Simulation summary

RPBE run on diamond-cubic Ge, N-S pair (N_Ge–S_Ge), experimental lattice constants, q = +1, C_3v point group finished: ⟨d(N–Ge)⟩ (defect N, 3 neighbors, 64-site cell, 1 k-point) = 1.956 Å, ⟨d(S–Ge)⟩ (defect S, 3 neighbors, 64-site cell, 1 k-point) = 2.407 Å